DFT results

Calculations on RbGa3F8 (P2/m) with r2SCAN+rVV10 yield a volume of 19.2 Å³ per atom. Calculations on AlTi3O8 (Pmmn) with r2SCAN+U yield a density of 3.71 g/cm³ and an energy above competing phases of 105 meV/atom.